Ta-W-Tc compound TaW2Tc (I-4, no. 82) by r²SCAN => ρ_calc 16.82 g/cm3, energy relative to competing phases 206 meV/atom, cohesive energy (E_coh) 7.62 eV atom⁻¹, DOS(EF) 0.56 per eV per atom
potassium barium antimonide KBaSb (F-43m, no. 216) by r2SCAN+rVV10 => ρ_calc 3.60 g/cm3, cohesive energy (E_coh) 2.94 eV atom⁻¹
Mn12NiCl21F5 (P1, no. 1) by r2SCAN+U+rVV10 => ρ_calc 3.12 g/cm3, energy relative to competing phases 40 meV/atom
CsSrBi (P4/nmm) by r2SCAN+rVV10 => ρ_calc 4.84 g/cm3, energy relative to competing phases -49 meV/atom, cohesive energy (E_coh) 2.66 eV atom⁻¹
chromium sulfide CrS (C2/c, no. 15) by r²SCAN => ρ_calc 4.18 g/cm3, energy relative to competing phases 16 meV/atom, cohesive energy (E_coh) 4.09 eV atom⁻¹ [observed: density 4.09 g/cm³ (monoclinic, theoretical density); CrS (phase not stated): cohesive energy 824 kJ/mol (heats of formation)]
YCrO4 (I41/amd) by GGA-PBEsol => ρ_calc 4.37 g/cm3, DOS(EF) 0.77 per eV per atom
manganese iron oxide MnFeO3 (Cc, no. 9) by r2SCAN+U => ρ_calc 5.17 g/cm3, energy relative to competing phases 30 meV/atom [observed: MnFeO3 (bixbyite, Ia-3): density 4.945 g/cm³]
VBeAsO6 (P1, no. 1) by r²SCAN => ρ_calc 2.58 g/cm3, energy relative to competing phases 79 meV/atom, cohesive energy (E_coh) 5.20 eV atom⁻¹